Simulation summary

gallium zinc oxide (amorphous, 2 Ga per 1 Zn), O atom (bonded to 2 Ga and 1 Zn; 3.08 Å from the defect) at an O vacancy holding one H (charge +1; as H on metal; the missing O was bonded to 2 Ga and 2 Zn; nearest metals Zn at 1.9 Å, Ga at 1.9 Å, Zn at 2.4 Å, Ga at 2.4 Å and Zn at 3.4 Å)
functional: r²SCAN
remark: not checked against measurements; a learned potential made the glass; without the cell's charged background, about 0.2 eV higher per unit of positive charge; with the core hole its sign may differ
initial-state O 1s core-level binding energy shift relative to the O average in the defect-free film: 0.38 eV
ΔE_B(O 1s, initial state) with respect to the same site in the defect-free cell: -0.10 eV

hydroxylated m-ZrO2(-111) slab with 4.5 bridge-bonded OH per nm² of surface, O atom (bonded to H and C, and to Zr of the surface; donating an H bond to O) of intact adsorbed CF3COOH, adsorption density 0.75 nm⁻²
functional: r2SCAN on r2SCAN+rVV10 geometries
remark: at best metastable, as a reacted form is lower; a bond of the surface opens
Q_Bader of O (ground state): -1.25 e
Bader atomic charge q(O) in the core-hole final state, hole charge counted: -0.76 e
core-hole-induced increase in the adsorbate's Bader electron count (overestimates CT): 0.27

beta-Ga2O3 (C2/m) containing 3.2×10²¹ vanadium atoms per cubic centimeter in place of 8.33% of its gallium atoms, ordered array of neutral impurities, 6 nearest-neighbor O, pure host's r2SCAN lattice, spin-orbit coupling neglected
functional: LAK on r2SCAN geometries
remark: not checked against measurements; one dopant per cell can't show mixed charge states
host-band free-carrier density normalised to the dopant density: 0.00

GaP (F-43m) with 6.25% of the P atoms replaced by Te (1.5×10²¹ cm⁻³), periodically doped with neutral impurities, r2SCAN cell parameters from before doping, excluding SOC
functional: TASK on r2SCAN geometries
remark: not checked against measurements; the sampled k-points may miss some valleys
Fermi level position above the CBM (pristine host, same electron density, compensating jellium): 0.330 eV

hydroxylated m-HfO2(-111) with terminal and bridging OH coverages of 2.3 and 2.3 nm⁻², C atom (in C6H6N; bonded to H and 2 C; one of 5 alike) of the adsorbed product of the step OH* + aniline → NHPh* + H2O, adsorption density 0.76 nm⁻²
functional: PBEsol ΔSCF on r2SCAN+rVV10 geometries
remark: not checked against measurements; the product may have lower forms
core-level C 1s binding-energy shift (relative to C bonded to H and 2 C in gaseous aniline, C-C 1.39 to 1.40 Å): -0.66 eV

Ho-substituted m-phase Hf0.5Zr0.5O2 (P21/c) with a Ho cation fraction of 18.8% and a compensating O-vacancy fraction of 4.69%, stress-free, Hf13Zr13Ho6O61 SQS supercell, one configuration
functional: HSE06
mean static dielectric constant at fixed strain: 17.4
lowest principal clamped static permittivity ε^S: 15.5
median principal value of the static relative permittivity tensor, constant strain: 17.9
highest principal component of the static clamped-strain permittivity: 18.8

reaction Ru(acac)2(CO)2* → Ru(CH3C(O)CHC(CH2)O)(acac)(CO)2* + H* on Ru(0001) precovered with 5.7 CO per nm², 1.59 nm² cell, acac: acetylacetonate
functional: RPBE//rev-vdW-DF2
remark: the reactant is unbound in this method, so this means little
forward barrier E_a,fwd, referenced to the adsorbed reactant: 0.03 eV

atomic N adsorbed on Mo(110) precovered with 2.9 (CH3)3CN per nm², 1.75 nm² cell
functional: RPBE//rev-vdW-DF2
remark: the same calculation in rev-vdW-DF2 missed its lab check on clean surfaces; the clean surface's cell may differ in width
shift in adsorption energy vs. the clean surface (positive if weaker): 0.04 eV